Calculated properties

Crystal	Space group	Case	Functional	Electronic density of states near the Fermi level (within about 0.4 eV) [states/eV per atom]
Pd4Ni2Ge2Si	Amm2	neutral Si vacancy, 36-atom cell	DFT-PBEsol	0.423
rhombohedral Ti2Pt3Zn2	R-3m	Al replacing Zn (AlZn), 1 in 8	rev-vdW-DF2	0.583